First-principles data

Formula	Space group	Case	Theory	Result
tetragonal Co₃Ta	I4/mmm	in the TaIr₃ lattice	AM05	net spin moment 0.59 μB/atom
In4Ga2N3As3	P-4m2	-	GGA-PBEsol	formation energy per atom 0.03 eV atom⁻¹